Simulation summary

compound; space group; case; functional; remark; result
CLYC (CLYC); -; -1% biaxial strain in the (110) plane; GGA-PBE; -; "strain energy per atom 0.827 meV atom⁻¹; average in-plane stress (tensile positive) -0.388 GPa"
GaAl2PAs2; I-4m2; +1% biaxial strain in the (001) plane; GFN1-xTB (tight binding); without LO-TO splitting; highest Γ-point phonon frequency 383 cm⁻¹